Simulation summary

Crystal & System & Theory & r(B–F) for the bond made in the reaction [angstrom] & Mayer bond order of the B–F bond formed in the reaction \\
\hline
pre-reactive complex for gas-phase ligand exchange between RhF$_6$ and BCl$_3$ to form RhClF$_5$ and BCl$_2$F & quartet & ωB97X-D3(BJ) & 1.41 & 0.86 \\